Computed values

We ran MACE-MPA-0 (machine-learned potential) on YGaAl₂N₄ (space group Cm) and found that its bulk modulus B is 149 GPa.